Simulation summary

| crystal | space group | system | method | remark | result |
|---|---|---|---|---|---|
| orthorhombic PtSi | Pnma, no. 62 | - | RPBE | - | near-Fermi-level density of states (DOS, window half-width ≈ 0.2 eV) 0.244 states/eV per atom |
| ordered Ga0.5Al0.5As0.5Sb0.5(11-20) slab | P3m1, no. 156 | 8.4 Å film | DFT-PBEsol | - | ⟨dNN⟩ 2.492 Å; distance between the top and bottom atomic planes of the slab 7.234 Å; shortest nearest-neighbor distance 2.423 Å |
| Co3Ni(110) slab | P4/mmm, no. 123 | 3.4 Å film | vdW-DF-cx | - | magnetic moment 1.52 μ_B/atom |
| AlFe2Si(110) slab | Fm-3m, no. 225 | 7.9 Å film | DFT-PBEsol | doubtful | surface formation energy 2.51 J m-2 |
| TaW | - | film with its surfaces parallel to the (010) planes, about 12 Å thick ({110} on the underlying cubic axes) | DFT (LDA) | - | vacuum work function 5.01 eV |
| Ba3Zr2Nb2O12 | R-3m, no. 166 | - | DFT-PBEsol | - | directional harmonic mean hole mass ⟨1/mh*⟩⁻¹ 1.333 m_0 |
| FeSi-type PtAl | - | neutral Al_Pt, 32-atom cell, Al-rich | DFT-PBEsol | - | E_f -0.13 eV |
| MgHg4S5 | I-4m2 | (100) surface, 4.1 Å film | DFT-PBEsol | - | surface formation energy 0.25 J m-2 |
| Cd3S2Se(010) slab | Imm2, no. 44 | 12.6 Å film | SCAN | - | ionization energy 6.05 eV |
| InGaS3 | R3c | neutral Ga vacancy, 40-atom cell | DFT (r2SCAN) | - | maximum site-projected spin moment 0.208 Bohr magnetons |
| pyrite-type PdSe2(100) slab | - | 12.4 Å film | DFT-PBEsol | - | near-Fermi-level density of states (DOS, window half-width ≈ 0.2 eV) 0.466 states/eV per atom |
| ordered In0.75Ga0.25Te(100) slab | I-42m, no. 121 | 8.3 Å film | DFT (r2SCAN) | - | surface formation energy 0.16 J m-2 |
| CoNiSi2(100) slab | P21, no. 4 | 4.5 Å film | DFT-PBE | - | surface formation energy 1.31 J m-2 |
| GeSi4C4Sn | P3m1 | B substituting for C (site 1 of 4), 1 in 12 | DFT (r2SCAN) | doubtful: it includes the strain energy of another functional's geometry | substitution energy E_sub -0.22 eV |
| MnP-type NiSi(001) slab | - | 11.0 Å film | revPBE | - | near-Fermi-level density of states (DOS, window half-width ≈ 0.2 eV) 0.378 states/eV per atom |
| MnPd4Zn | P21/m | (010) surface, 8.3 Å film | DFT (LDA) | not the ground state; doubtful | DOS spin polarization near EF -3.12 % |
| PtSeTe | P3m1 | neutral Te vacancy, 27-atom cell | DFT-PBEsol | - | avg. 1NN radial relaxation around the defect (+ outward, − inward) -0.007 Å; largest displacement magnitude among host-lattice atoms 0.087 Å |
| ordered In0.5Ga0.5S | P63mc, no. 186 | nanosheet, 2 layers | PBE+D3(BJ) | - | cleaving energy 0.31 J m-2 |
| Mo3CrN4 | P-3m1, no. 164 | - | DFT-PBE | doubtful | cell parameter a 2.838 Å; unit-cell edge length c 11.06 Å; theoretical density 8.518 g/cm3; ⟨dNN⟩ 2.128 Å; shortest nearest-neighbor distance 2.081 Å |
| TiN | I4/mmm | O substituting for N, under -1% of biaxial strain in the (001) plane, 1 in 16 | SevenNet-l3i5 (machine-learned potential) | - | substitution energy E_sub -1.30 eV |
| ordered Al0.25In0.5Ga0.25As | P-42m, no. 111 | Fe_In, 1 in 8 | DFT (r2SCAN) | - | cell parameter a 5.839 Å; unit-cell edge length c 5.893 Å; average distance from the dopant site to its 4 nearest neighbors 2.445 Å; atomic volume change ΔΩ/Ω0 -1.519 % |
| In2GaAl2P5 | Cm | - | PET-OMAD-S (machine-learned potential) | - | heat of formation -0.38 eV atom⁻¹ |
| HfNi4As2 | - | film with its surfaces parallel to the (001) planes, about 8 Å thick (on the ordered crystal's own axes), with Fe for the outermost Ni | revPBE | - | near-Fermi-level density of states (DOS, window half-width ≈ 0.2 eV) 0.940 states/eV per atom; DOS spin polarization near EF -61.56 %; maximum site-projected spin moment 2.688 Bohr magnetons |
| Zn6S5Se | Cm, no. 8 | neutral H_i, 24-atom cell | DFT-PBE | - | largest displacement magnitude among host-lattice atoms 0.488 Å |